First-principles data

Compound; Space group; System; Theory; Remark; Result
Ca4GeAs; #123; -; r²SCAN; -; formation energy -0.93 eV per atom
Ag6AsPS8; #6; -2.4% axial strain along [100] at fixed cross-section; r²SCAN; -; calculated band gap 1.20 eV
MgPb2Sn2Se5; Imm2; -; HSE; -; calculated smallest direct gap 0.640 eV
CaIn2PbBr6; R3; -3% uniaxial strain along [0001]; r²SCAN; without LO-TO splitting; highest zone-center phonon frequency 184 cm⁻¹
Au2As; Fm-3m; -; MS1; -; volume 19.6 Å³ per atom
NbSr2O4; #139; +2% axial strain along [110] at fixed cross-section; HSE; -; lowest optical phonon at the zone centre (negative if imaginary) 75.34 cm⁻¹
alpha-Ca; -; under uniaxial strain of +1.5% in the [111] direction; r²SCAN; -; "resistivity times mean free path, ρλ (in the basal plane) 12.62 10⁻¹⁶ Ω m²; resistivity times mean free path, ρλ (along c) 13.77 10⁻¹⁶ Ω m²; energy relative to the unstrained cell 1.042 meV/atom; uniaxial stress, positive in tension 0.548 GPa"
Nb4B2SnS; #187; -; r²SCAN; -; volume 15.3 Å³ per atom
Sc3O4Br; #123; -; DD-r²SCANH; -; calculated smallest direct gap 3.832 eV
AlLaGe; #109; -; GGA-PBEsol; -; density of states within about 0.4 eV of the Fermi level 0.306 states/eV per atom
CuPt5; #189; -; HSE; -; lowest optical phonon at the zone centre (negative if imaginary) 18.66 cm⁻¹
TaZrVN3; P-6; -; RPA@r²SCAN; -; formation energy -1.15 eV per atom